DFT results

compound	space group	case	theory	result
AlTiCN	#156	fixed AlWCN cell	DFT (r2SCAN)	⟨dNN⟩ 1.948 angstrom; Ti-site bond length averaged over the 4 nearest neighbours 2.001 angstrom
ordered Sc0.5In0.5N	#160	pressurized to 2.5 GPa	vdW-DF-cx	directional harmonic mean hole mass ⟨1/mh*⟩⁻¹ 0.912 m_0
cubic boron arsenide	#216	+0.8% (111) biaxial strain	BLYP	electron effective mass m* 0.32 m_0
RuPtAgTi	F-43m	-	PET-OMAD-S (machine-learned potential)	bulk elastic modulus 204 GPa